Task: estimate the r²SCAN+rVV10 result for BaMg5Sb4 (space group P-3m1) (remark: without LO-TO splitting).
Answer: ω_max(Γ) 257 cm^-1

Task: estimate the r²SCAN+U result for AgCrO2 (space group P2/c).
Answer: heat capacity per unit mass at constant volume and 298 K 0.397 kJ/(kg K)

Q: What does r²SCAN + spin-orbit coupling give for hole-type charge carriers in Sr2SnTe3 (space group Immm) (remark: The undoped crystal's own electrons and holes change the coefficient by 10 μV/K or more up to 10¹⁸ per cm³ at 900 K, and the second set's often at heavier doping and lower temperature too. Those values hang on the gap, and on giving electrons and holes the same relaxation time. r2SCAN usually makes a gap too narrow. HSE06 gives these bands a gap of 1.56 eV)?
A: The (PF/τ)_max (300 K) is 46 ×10¹⁰ W/(m K² s), the (PF/τ)_max (600 K) is 68 ×10¹⁰ W/(m K² s) and the (PF/τ)_max (900 K) is 75 ×10¹⁰ W/(m K² s).

Task: estimate the r²SCAN + spin-orbit coupling result for CaCu2P2 (space group I4/mmm) (remark: The undoped crystal's own electrons and holes change the coefficient by 10 μV/K or more up to 10²¹ per cm³ at 300 K, up to 10²¹ at 600 K and up to 10²¹ at 900 K, and the second set's often at heavier doping and lower temperature too. Those values, of which some even have their sign reversed, hang on the overlap, and on giving electrons and holes the same relaxation time. r2SCAN can close a real gap).
Answer: thermopower of the undoped material at room temperature assuming DOS-proportional scattering 19 uV/K, thermopower of the undoped material at 600 K assuming DOS-proportional scattering 30 uV/K and thermopower of the undoped material at 900 K assuming DOS-proportional scattering 37 uV/K

Q: What does r²SCAN give for CuInSn (space group F-43m)?
A: The λ_e-ph is 0.41, the proportion of the total e-ph coupling strength λ carried by the three lowest-lying branches is 43 %, the superconducting T_c is 0.24 K, the superconducting critical temperature T_c (anisotropic calculation) is 0.28 K, the Tc (McMillan) is 0.28 K and the Allen–Dynes T_c is 0.29 K.

Task: estimate the r²SCAN and r²SCAN+rVV10 result for ramanite-(Rb) (RbB5O6(OH)4·2H2O).
Answer: largest ω_LO among the polar modes 3551 cm^-1

Task: estimate the r²SCAN + spin-orbit coupling result for YNbPt2Sn2 (space group Pmn2_1) (remark: The undoped crystal's own electrons and holes change the coefficient by 10 μV/K or more up to 10¹⁸ per cm³ at 600 K and up to 10¹⁹ at 900 K, and the second set's often at heavier doping and lower temperature too. Those values, of which some even have their sign reversed, hang on the gap, and on giving electrons and holes the same relaxation time. HSE06 gives these bands a gap of 0.93 eV).
Answer: c-axis Seebeck coefficient α_c (undoped, T = 300 K) -485 uV/K, c-axis Seebeck coefficient α_c (undoped, T = 600 K) -287 uV/K and c-axis Seebeck coefficient α_c (undoped, T = 900 K) -224 uV/K

Q: What does r²SCAN+rVV10 give for SnICl (space group Pnma) (remark: without LO-TO splitting)?
A: The ω_max(Γ) is 223 cm^-1.

Task: estimate the HSE06 + spin-orbit coupling result for electrons in InGa3N4 (space group P-43m).
Answer: (PF/τ)_max (300 K) 1.6 ×10¹⁰ W/(m K² s), (PF/τ)_max (600 K) 4.5 ×10¹⁰ W/(m K² s) and (PF/τ)_max (900 K) 8.0 ×10¹⁰ W/(m K² s)

Task: estimate the r²SCAN result for ZnIrTeO6 (space group P-31c).
Answer: Zn root mean square displacement (1D RMSD) at 298 K 0.088 angstrom, Ir root mean square displacement (1D RMSD) at 298 K 0.057 angstrom, Te root mean square displacement (1D RMSD) at 298 K 0.059 angstrom and O root mean square displacement (1D RMSD) at 298 K 0.076 angstrom

Q: What does r²SCAN give for InAsF6 (space group R-3)?
A: The 298 K rms displacement ⟨u_c²⟩^(1/2) of indium atoms is 0.225 angstrom, the 298 K rms displacement ⟨u_⊥c²⟩^(1/2) of indium atoms is 0.253 angstrom, the 298 K rms displacement ⟨u_c²⟩^(1/2) of arsenic atoms is 0.195 angstrom, the 298 K rms displacement ⟨u_⊥c²⟩^(1/2) of arsenic atoms is 0.144 angstrom, the 298 K rms displacement ⟨u_c²⟩^(1/2) of fluorine atoms is 0.256 angstrom and the 298 K rms displacement ⟨u_⊥c²⟩^(1/2) of fluorine atoms is 0.199 angstrom.

Task: estimate the r²SCAN+rVV10 result for Ho6MnTe2 (space group P-62m).
Answer: percentage change in lattice constant a for a volume change of 1% 0.28 and Δc/c_0 in percent at a ΔV/V_0 of 1% 0.44

Task: estimate the r²SCAN + spin-orbit coupling result for holes in TiSnO4 (space group Cmmm).
Answer: (PF/τ)_max (300 K) 5.3 ×10¹⁰ W/(m K² s), (PF/τ)_max (600 K) 15 ×10¹⁰ W/(m K² s) and (PF/τ)_max (900 K) 27 ×10¹⁰ W/(m K² s)

Q: What does r²SCAN+rVV10 give for In2Se5 (space group I4/m) (at 600 K)?
A: The size of cubic forces relative to harmonic forces in per cent for classical thermal motion is 26, the percentage share of four-phonon interactions in the scattering of heat-conducting phonons is 20 and the Wigner coherence term as a percentage of total κ_L is 12.

Task: estimate the r²SCAN+rVV10 result for LiHgPO4 (space group P-42_1m).
Answer: Li root mean square displacement (1D RMSD) at 298 K 0.115 angstrom, Hg root mean square displacement (1D RMSD) at 298 K 0.099 angstrom, P root mean square displacement (1D RMSD) at 298 K 0.085 angstrom and O root mean square displacement (1D RMSD) at 298 K 0.111 angstrom

Task: estimate the r²SCAN+U result for MgCoSiO4 olivine (T = 600 K).
Answer: phonon thermal conductivity 3.6 W m-1 K-1, κ_L (isotopically pure) 3.7 W m-1 K-1, phonon thermal conductivity κ_ph in grains of size 100 nm 3.2 W m-1 K-1, phonon thermal diffusivity 1.0 mm²/s, constant-volume volumetric heat capacity ρc_v 3.53 MJ/(m³ K) and specific-heat-weighted anharmonic phonon linewidth in percent of frequency 3.6